Relaxed structures from a DFT study of CH3C(CH3)NC(CH3)NCH(CH2)CH2 adsorbed on Al-terminated NiAl(100)

They can include metastable forms and reference structures, such as a clean host or a free molecule. Learned potentials proposed many of the starting structures, and made any amorphous part.

A slab (Al72C8H14N2Ni54), relaxed in rev-vdW-DF2 with the first 72 atoms held:
150
Lattice="12.2214 0 0 0 12.2214 0 0 0 27.5" pbc="T T F"
Al 2.037 0 6
Al 6.111 0 6
Al 10.184 0 6
Al 0 2.037 6
Al 4.074 2.037 6
Al 8.148 2.037 6
Al 2.037 4.074 6
Al 6.111 4.074 6
Al 10.184 4.074 6
Al 0 6.111 6
Al 4.074 6.111 6
Al 8.148 6.111 6
Al 2.037 8.148 6
Al 6.111 8.148 6
Al 10.184 8.148 6
Al 0 10.184 6
Al 4.074 10.184 6
Al 8.148 10.184 6
Ni 0 0 7.44
Ni 4.074 0 7.44
Ni 8.148 0 7.44
Ni 2.037 2.037 7.44
Ni 6.111 2.037 7.44
Ni 10.184 2.037 7.44
Ni 0 4.074 7.44
Ni 4.074 4.074 7.44
Ni 8.148 4.074 7.44
Ni 2.037 6.111 7.44
Ni 6.111 6.111 7.44
Ni 10.184 6.111 7.44
Ni 0 8.148 7.44
Ni 4.074 8.148 7.44
Ni 8.148 8.148 7.44
Ni 2.037 10.184 7.44
Ni 6.111 10.184 7.44
Ni 10.184 10.184 7.44
Al 2.037 0 8.881
Al 6.111 0 8.881
Al 10.184 0 8.881
Al 0 2.037 8.881
Al 4.074 2.037 8.881
Al 8.148 2.037 8.881
Al 2.037 4.074 8.881
Al 6.111 4.074 8.881
Al 10.184 4.074 8.881
Al 0 6.111 8.881
Al 4.074 6.111 8.881
Al 8.148 6.111 8.881
Al 2.037 8.148 8.881
Al 6.111 8.148 8.881
Al 10.184 8.148 8.881
Al 0 10.184 8.881
Al 4.074 10.184 8.881
Al 8.148 10.184 8.881
Ni 0 0 10.321
Ni 4.074 0 10.321
Ni 8.148 0 10.321
Ni 2.037 2.037 10.321
Ni 6.111 2.037 10.321
Ni 10.184 2.037 10.321
Ni 0 4.074 10.321
Ni 4.074 4.074 10.321
Ni 8.148 4.074 10.321
Ni 2.037 6.111 10.321
Ni 6.111 6.111 10.321
Ni 10.184 6.111 10.321
Ni 0 8.148 10.321
Ni 4.074 8.148 10.321
Ni 8.148 8.148 10.321
Ni 2.037 10.184 10.321
Ni 6.111 10.184 10.321
Ni 10.184 10.184 10.321
Al 10.181 12.206 11.748
Al 2.034 0.035 11.771
Al 0.013 2.048 11.768
Al 4.075 2.037 11.79
Al 8.13 2.023 11.766
Al 2.044 4.071 11.781
Al 6.099 4.053 11.777
Al 10.189 4.074 11.771
Al 0.007 6.117 11.77
Al 4.07 6.109 11.755
Al 8.175 6.109 11.751
Al 10.18 8.139 11.793
Al 2.041 8.173 11.761
Al 6.117 8.16 11.775
Al 4.084 10.183 11.785
Al 8.126 10.182 11.778
Al 12.209 10.174 11.763
Al 6.109 12.212 11.798
Ni 10.19 1.981 13.148
Ni 8.089 4.042 13.225
Ni 2.018 6.134 13.179
Ni 6.114 6.094 13.184
Ni 10.18 10.196 13.192
Ni 1.983 10.253 13.186
Ni 4.08 12.217 13.213
Ni 8.146 12.203 13.226
Ni 12.203 12.219 13.246
Ni 2.007 2.093 13.315
Ni 0.045 4.107 13.307
Ni 4.091 4.074 13.28
Ni 10.304 6.1 13.278
Ni 4.157 8.132 13.261
Ni 12.214 8.129 13.338
Ni 8.091 8.17 13.253
Ni 6.123 2.063 13.354
Ni 6.11 10.118 13.407
Al 10.145 4.008 14.54
Al 8.238 6.099 14.476
Al 2.087 8.209 14.519
Al 2.039 0.024 14.622
Al 4.06 2.025 14.62
Al 8.2 2.01 14.612
Al 12.169 2.039 14.594
Al 4.03 6.119 14.573
Al 10.133 8.172 14.627
Al 4.006 10.192 14.614
Al 8.188 10.188 14.645
Al 12.198 10.192 14.62
Al 6.102 12.213 14.639
Al 10.172 12.215 14.631
Al 2.068 4.139 14.701
Al 6.138 4.149 14.758
Al 0.024 6.104 14.772
Al 6.131 8.015 14.788
N 1.938 5.007 16.422
N 4.088 5.85 16.475
C 6.253 4.751 16.706
C 0.59 5.616 16.731
C 6.022 7.384 16.73
H 11.843 3.664 16.957
H 7.308 4.902 17.004
C 3.023 5.415 17.134
C 5.423 6 17.094
H 1.447 7.609 17.133
H 7.04 7.432 17.159
H 5.895 3.901 17.319
H 5.434 8.151 17.27
C 11.888 4.645 17.458
H 10.86 5.044 17.511
C 0.671 6.926 17.527
H 11.933 7.464 17.454
H 5.295 5.995 18.189
H 0.001 4.464 18.497
C 3.019 5.33 18.64
H 0.871 6.779 18.604
H 3.766 4.584 18.955
H 2.046 4.989 18.999
H 3.278 6.286 19.119

A slab (Al72C8H14N2Ni54), relaxed in rev-vdW-DF2 with the first 72 atoms held:
150
Lattice="12.2214 0 0 0 12.2214 0 0 0 27.5" pbc="T T F"
Al 2.037 0 6
Al 6.111 0 6
Al 10.184 0 6
Al 0 2.037 6
Al 4.074 2.037 6
Al 8.148 2.037 6
Al 2.037 4.074 6
Al 6.111 4.074 6
Al 10.184 4.074 6
Al 0 6.111 6
Al 4.074 6.111 6
Al 8.148 6.111 6
Al 2.037 8.148 6
Al 6.111 8.148 6
Al 10.184 8.148 6
Al 0 10.184 6
Al 4.074 10.184 6
Al 8.148 10.184 6
Ni 0 0 7.44
Ni 4.074 0 7.44
Ni 8.148 0 7.44
Ni 2.037 2.037 7.44
Ni 6.111 2.037 7.44
Ni 10.184 2.037 7.44
Ni 0 4.074 7.44
Ni 4.074 4.074 7.44
Ni 8.148 4.074 7.44
Ni 2.037 6.111 7.44
Ni 6.111 6.111 7.44
Ni 10.184 6.111 7.44
Ni 0 8.148 7.44
Ni 4.074 8.148 7.44
Ni 8.148 8.148 7.44
Ni 2.037 10.184 7.44
Ni 6.111 10.184 7.44
Ni 10.184 10.184 7.44
Al 2.037 0 8.881
Al 6.111 0 8.881
Al 10.184 0 8.881
Al 0 2.037 8.881
Al 4.074 2.037 8.881
Al 8.148 2.037 8.881
Al 2.037 4.074 8.881
Al 6.111 4.074 8.881
Al 10.184 4.074 8.881
Al 0 6.111 8.881
Al 4.074 6.111 8.881
Al 8.148 6.111 8.881
Al 2.037 8.148 8.881
Al 6.111 8.148 8.881
Al 10.184 8.148 8.881
Al 0 10.184 8.881
Al 4.074 10.184 8.881
Al 8.148 10.184 8.881
Ni 0 0 10.321
Ni 4.074 0 10.321
Ni 8.148 0 10.321
Ni 2.037 2.037 10.321
Ni 6.111 2.037 10.321
Ni 10.184 2.037 10.321
Ni 0 4.074 10.321
Ni 4.074 4.074 10.321
Ni 8.148 4.074 10.321
Ni 2.037 6.111 10.321
Ni 6.111 6.111 10.321
Ni 10.184 6.111 10.321
Ni 0 8.148 10.321
Ni 4.074 8.148 10.321
Ni 8.148 8.148 10.321
Ni 2.037 10.184 10.321
Ni 6.111 10.184 10.321
Ni 10.184 10.184 10.321
Al 4.058 6.107 11.748
Al 2.036 0.01 11.785
Al 6.11 0.001 11.79
Al 0.013 2.043 11.776
Al 4.064 2.035 11.798
Al 8.127 2.025 11.777
Al 2.034 4.052 11.778
Al 6.096 4.056 11.767
Al 10.183 4.101 11.752
Al 8.148 6.115 11.771
Al 12.213 6.106 11.793
Al 2.026 8.136 11.763
Al 6.122 8.16 11.768
Al 10.191 8.154 11.77
Al 0.025 10.188 11.761
Al 4.109 10.181 11.771
Al 8.145 10.192 11.781
Al 10.183 12.218 11.755
Ni 6.054 6.117 13.148
Ni 4.07 0.006 13.212
Ni 10.168 2.04 13.184
Ni 8.116 4.015 13.225
Ni 4.055 4.072 13.227
Ni 2.049 6.106 13.192
Ni 4.071 8.129 13.247
Ni 2.105 10.131 13.186
Ni 10.208 10.165 13.179
Ni 8.148 0.018 13.28
Ni 12.206 0.083 13.261
Ni 0.023 4.018 13.253
Ni 10.174 6.231 13.279
Ni 12.202 8.14 13.339
Ni 8.181 8.193 13.308
Ni 6.167 10.154 13.315
Ni 1.97 2.037 13.408
Ni 6.136 2.049 13.355
Al 10.172 4.164 14.476
Al 8.081 6.071 14.54
Al 0.061 10.235 14.52
Al 4.065 2.027 14.639
Al 2.041 4.115 14.645
Al 6.084 4.127 14.612
Al 0.025 6.06 14.627
Al 4.068 6.098 14.631
Al 2.044 8.125 14.62
Al 6.113 8.095 14.594
Al 4.097 10.187 14.622
Al 2.045 12.154 14.614
Al 6.098 12.208 14.62
Al 10.193 12.177 14.573
Al 8.213 10.216 14.701
Al 8.223 2.065 14.759
Al 12.088 2.057 14.789
Al 10.177 8.172 14.775
N 9.079 10.085 16.422
N 9.923 0.014 16.475
C 11.456 1.949 16.73
C 8.824 2.178 16.708
C 9.688 8.739 16.734
H 8.975 3.233 17.007
H 7.734 7.773 16.958
C 10.073 1.348 17.095
H 11.678 9.599 17.139
C 9.484 11.171 17.134
H 11.503 2.967 17.159
H 0.003 1.363 17.271
H 7.974 1.818 17.32
H 9.111 6.786 17.51
C 8.715 7.815 17.459
H 11.534 7.863 17.463
C 10.996 8.822 17.533
H 10.069 1.22 18.191
H 8.534 8.149 18.499
H 10.847 9.025 18.609
C 9.392 11.169 18.639
H 8.64 11.914 18.947
H 9.052 10.195 18.998
H 10.343 11.432 19.125

A slab (Al72C8H14N2Ni54), relaxed in rev-vdW-DF2 with the first 72 atoms held:
150
Lattice="12.2214 0 0 0 12.2214 0 0 0 27.5" pbc="T T F"
Al 2.037 0 6
Al 6.111 0 6
Al 10.184 0 6
Al 0 2.037 6
Al 4.074 2.037 6
Al 8.148 2.037 6
Al 2.037 4.074 6
Al 6.111 4.074 6
Al 10.184 4.074 6
Al 0 6.111 6
Al 4.074 6.111 6
Al 8.148 6.111 6
Al 2.037 8.148 6
Al 6.111 8.148 6
Al 10.184 8.148 6
Al 0 10.184 6
Al 4.074 10.184 6
Al 8.148 10.184 6
Ni 0 0 7.44
Ni 4.074 0 7.44
Ni 8.148 0 7.44
Ni 2.037 2.037 7.44
Ni 6.111 2.037 7.44
Ni 10.184 2.037 7.44
Ni 0 4.074 7.44
Ni 4.074 4.074 7.44
Ni 8.148 4.074 7.44
Ni 2.037 6.111 7.44
Ni 6.111 6.111 7.44
Ni 10.184 6.111 7.44
Ni 0 8.148 7.44
Ni 4.074 8.148 7.44
Ni 8.148 8.148 7.44
Ni 2.037 10.184 7.44
Ni 6.111 10.184 7.44
Ni 10.184 10.184 7.44
Al 2.037 0 8.881
Al 6.111 0 8.881
Al 10.184 0 8.881
Al 0 2.037 8.881
Al 4.074 2.037 8.881
Al 8.148 2.037 8.881
Al 2.037 4.074 8.881
Al 6.111 4.074 8.881
Al 10.184 4.074 8.881
Al 0 6.111 8.881
Al 4.074 6.111 8.881
Al 8.148 6.111 8.881
Al 2.037 8.148 8.881
Al 6.111 8.148 8.881
Al 10.184 8.148 8.881
Al 0 10.184 8.881
Al 4.074 10.184 8.881
Al 8.148 10.184 8.881
Ni 0 0 10.321
Ni 4.074 0 10.321
Ni 8.148 0 10.321
Ni 2.037 2.037 10.321
Ni 6.111 2.037 10.321
Ni 10.184 2.037 10.321
Ni 0 4.074 10.321
Ni 4.074 4.074 10.321
Ni 8.148 4.074 10.321
Ni 2.037 6.111 10.321
Ni 6.111 6.111 10.321
Ni 10.184 6.111 10.321
Ni 0 8.148 10.321
Ni 4.074 8.148 10.321
Ni 8.148 8.148 10.321
Ni 2.037 10.184 10.321
Ni 6.111 10.184 10.321
Ni 10.184 10.184 10.321
Al 2.033 0.004 11.749
Al 0.007 2.041 11.736
Al 10.189 12.206 11.742
Al 4.093 2.063 11.771
Al 8.138 2.052 11.783
Al 2.055 4.102 11.76
Al 6.147 4.077 11.792
Al 10.176 4.078 11.788
Al 4.094 6.133 11.792
Al 8.182 6.072 11.807
Al 12.211 6.107 11.772
Al 10.165 8.096 11.768
Al 2.052 8.186 11.79
Al 6.074 8.166 11.805
Al 4.064 10.183 11.8
Al 8.108 10.152 11.766
Al 12.218 10.172 11.767
Al 6.103 12.213 11.761
Ni 8.179 12.164 13.128
Ni 4.039 0.033 13.207
Ni 10.191 2.039 13.227
Ni 2.099 2.064 13.191
Ni 12.185 4.063 13.209
Ni 6.148 6.116 13.186
Ni 2.088 6.19 13.181
Ni 8.136 8.11 13.208
Ni 12.158 8.137 13.182
Ni 10.135 10.099 13.229
Ni 12.214 12.205 13.18
Ni 6.065 2.062 13.261
Ni 2.053 10.252 13.291
Ni 4.138 4.065 13.355
Ni 8.3 4.053 13.433
Ni 10.203 5.985 13.448
Ni 5.988 10.175 13.37
Ni 4.028 8.304 13.494
Al 6.177 0.022 14.525
Al 0.038 2.015 14.487
Al 2.029 4.123 14.516
Al 10.181 12.176 14.547
Al 1.926 0.077 14.622
Al 8.141 1.933 14.579
Al 6.19 4.098 14.625
Al 0.09 6.113 14.582
Al 4.096 6.148 14.615
Al 10.166 8.102 14.625
Al 1.923 8.192 14.641
Al 8.105 10.167 14.597
Al 12.184 10.181 14.597
Al 8.125 6.123 14.695
Al 6.136 8.112 14.662
Al 4.077 1.986 14.769
Al 10.344 3.906 14.894
Al 3.98 10.412 14.864
N 0.004 2.097 16.359
N 1.779 0.58 16.482
C 4.057 1.453 16.74
C 11.164 3.097 16.78
C 3.62 11.084 16.776
H 9.61 1.572 17.014
C 3.104 0.29 17.119
H 5.083 1.22 17.083
C 0.914 1.428 17.09
H 0.401 4.707 17.065
H 2.917 10.359 17.227
H 3.75 2.352 17.31
H 4.573 10.961 17.325
C 10.032 2.432 17.562
C 11.743 4.274 17.572
H 9.215 3.151 17.739
H 10.988 5.072 17.666
H 2.971 0.299 18.213
C 0.997 1.608 18.585
H 10.352 2.054 18.551
H 12.056 4.006 18.596
H 1.808 2.303 18.854
H 0.064 2.01 18.98
H 1.197 0.648 19.078
